Simulation summary

When a stack of monoclinic HfO2(010) between TiN(001) electrodes with 7.5 more O per nm² (interface 2) is calculated with r2SCAN (remark: one small model of the interface; the same calculation in HSE06 failed its lab check on electron barriers), the valence band offset between the electrode Fermi level and the oxide VBM is 2.65 eV.
We ran HSE06 on a W(110)/a-Al₂O₃/W(110) sandwich structure (interface 2) (remark: one small model of the interface; this method failed its lab check on electron barriers) and found that its valence band offset between the electrode Fermi level and the oxide VBM is 3.98 eV.